At the transition-state theory on RPBE with r²SCAN+rVV10's prefactor level, a single W adatom on Ta(110) with Cu in a quarter of its top layer (remark: not checked against measurements; the added element's arrangement is assumed; the prefactor is assumed, and may be tenfold off) shows a site-exchange rate per path with a top-layer atom, 25 °C of 14000 s⁻¹, a site-exchange rate per path with a top-layer atom, 100 °C of 690000 s⁻¹, a site-exchange rate per path with a top-layer atom, 250 °C of 5.8e+07 s⁻¹ and a site-exchange rate per path with a top-layer atom, 400 °C of 6.7e+08 s⁻¹.
At the transition-state theory on RPBE with PBEsol's prefactor level, a single Co adatom on Cu(100) with Cr in a quarter of its top layer (remark: not checked against measurements; the search for paths was incomplete; the added element's arrangement is assumed; the prefactor is assumed, and may be tenfold off) shows a site-exchange rate per path with a top-layer atom, 25 °C of 4.4 s⁻¹, a site-exchange rate per path with a top-layer atom, 100 °C of 1100 s⁻¹, a site-exchange rate per path with a top-layer atom, 250 °C of 600000 s⁻¹ and a site-exchange rate per path with a top-layer atom, 400 °C of 1.9e+07 s⁻¹.
At the transition-state theory on r²SCAN+rVV10 level, a single Mo adatom on Al(111) with Mg in a quarter of its top layer (remark: not checked against measurements; the adatom is metastable, as it's lower once it enters or rearranges the surface; a lower route may have been missed; functionals disagree on its spin; the added element's arrangement is assumed; the prefactor is assumed, and may be tenfold off) shows a site-exchange rate per path with a top-layer atom, 25 °C of 1200 s⁻¹, a site-exchange rate per path with a top-layer atom, 100 °C of 96000 s⁻¹, a site-exchange rate per path with a top-layer atom, 250 °C of 1.3e+07 s⁻¹ and a site-exchange rate per path with a top-layer atom, 400 °C of 2.1e+08 s⁻¹.
According to transition-state theory on r²SCAN+rVV10, a single Ir adatom on Au(111) under 1.5% of biaxial compression (remark: not checked against measurements; functionals disagree on its spin; the prefactor is assumed, and may be tenfold off) has a site-exchange rate per path with a top-layer atom, 25 °C of 37 s⁻¹, a site-exchange rate per path with a top-layer atom, 100 °C of 5300 s⁻¹, a site-exchange rate per path with a top-layer atom, 250 °C of 1.6e+06 s⁻¹ and a site-exchange rate per path with a top-layer atom, 400 °C of 3.6e+07 s⁻¹.
At the transition-state theory on PBEsol level, Hf/W(211) (single adatom) (remark: the same calculation in r2SCAN+rVV10 missed its lab check on barriers; the prefactor is assumed, and may be tenfold off) shows a site-exchange rate per path with a top-layer atom, 25 °C of 1.1e-25 s⁻¹, a site-exchange rate per path with a top-layer atom, 100 °C of 3.3e-18 s⁻¹, a site-exchange rate per path with a top-layer atom, 250 °C of 1.1e-09 s⁻¹ and a site-exchange rate per path with a top-layer atom, 400 °C of 6.1e-05 s⁻¹.